Computed values

## VBrCl in P3m1
LDA results
remark: not the ground state
highest spin magnetic moment among all atomic sites: 2.458 Bohr magnetons
VRH shear modulus G: 18.59 GPa
E_Hill: 47.80 GPa
C11: 88.15 GPa
C12: 28.93 GPa
C13: 21.65 GPa

## GdNbO4 in I41/amd, on the lattice of GdVO4
PBE0 results
highest spin magnetic moment among all atomic sites: 6.923 Bohr magnetons

## Mn2CoAl in F-43m
HLE17 results
highest spin magnetic moment among all atomic sites: 3.767 Bohr magnetons

## MnCr2SnO6 in R3
AM05 results
highest spin magnetic moment among all atomic sites: 4.316 Bohr magnetons

## Ba2V3O9 in P2_1, [001] axis strained uniaxially by +2.25%
MS-PBEl results
highest spin magnetic moment among all atomic sites: 0.988 Bohr magnetons

## NiSiO3 in R-3
TASK results
highest spin magnetic moment among all atomic sites: 1.695 Bohr magnetons

## Fr2MoCuI6 in Fm-3m
BEEF-vdW results
remark: not the ground state
highest spin magnetic moment among all atomic sites: 2.553 Bohr magnetons

## TiCrNiAl in F-43m, [001] axis strained uniaxially by +2.4%
r2SCAN results
highest spin magnetic moment among all atomic sites: 3.592 Bohr magnetons
E(ε) − E(0): 2.127 meV/atom
uniaxial stress (+ tensile, − compressive): 2.012 GPa